First-principles data

Within MACE-MPA-0 (machine-learned potential), VMnIn (I4mm) is found to have a lowest zone-centre optic mode frequency (negative when imaginary) of 105.6 cm⁻¹. Within MACE-MPA-0 (machine-learned potential), MgS (P6_3mc) is found to have a lowest zone-centre optic mode frequency (negative when imaginary) of 35.09 cm⁻¹.